1. TaRu2Te6 (C2/m): r²SCAN+rVV10 (ρλ)_max (worst transport axis) 86.0 ×10⁻¹⁶ Ω m², transport spin polarisation 13 %
2. BaPdAg2In (Imm2): r²SCAN (ρλ)_max (worst transport axis) 20.7 ×10⁻¹⁶ Ω m²
3. V12NiAl3 (Pmmm): r²SCAN (ρλ)_max (worst transport axis) 20.4 ×10⁻¹⁶ Ω m², transport spin polarisation 0.0 %
4. Co3NiRh4 (I4/mmm): r²SCAN (ρλ)_max (worst transport axis) 8.22 ×10⁻¹⁶ Ω m², transport spin polarisation 21 %
5. TaPtAl (I4mm): r²SCAN (ρλ)_max (worst transport axis) 30.5 ×10⁻¹⁶ Ω m²
6. Pd3Zn2 (P4/mmm): r²SCAN (ρλ)_max (worst transport axis) 12.3 ×10⁻¹⁶ Ω m²
7. YPd6Si4 (P-6m2): r²SCAN (ρλ)_max (worst transport axis) 26.3 ×10⁻¹⁶ Ω m²
8. Mg5Ga2 (C2/c): r²SCAN (ρλ)_max (worst transport axis) 31.4 ×10⁻¹⁶ Ω m²
9. HfNi5P4 (Immm): r²SCAN (ρλ)_max (worst transport axis) 25.7 ×10⁻¹⁶ Ω m²
10. YScPt2 (P21/m): r²SCAN (ρλ)_max (worst transport axis) 18.2 ×10⁻¹⁶ Ω m²
11. V7Ga (I4/mmm): r²SCAN (ρλ)_max (worst transport axis) 23.0 ×10⁻¹⁶ Ω m²
12. Sr2Ni7P4 (Pmn21): r²SCAN (ρλ)_max (worst transport axis) 48.0 ×10⁻¹⁶ Ω m²
13. Mg8Cu2Au (C2/m): r²SCAN (ρλ)_max (worst transport axis) 14.7 ×10⁻¹⁶ Ω m²
14. Th4P3S (R-3m): r²SCAN (ρλ)_max (worst transport axis) 14.6 ×10⁻¹⁶ Ω m²
15. Ti4Pd5Al (Pmmm): r²SCAN (ρλ)_max (worst transport axis) 36.4 ×10⁻¹⁶ Ω m²
16. YInSn (P3m1): r²SCAN (ρλ)_max (worst transport axis) 110 ×10⁻¹⁶ Ω m²